Simulation summary

crystal  symmetry  system  theory  calculated widest gap near the Fermi level [eV]  calculated gap between filled and empty levels [eV]
Sb<sub>6</sub>SeTe<sub>8</sub>  P1  neutral V<sub>Te</sub> center (site 5 of 8), 30-atom supercell  B3LYP  0.793  0.793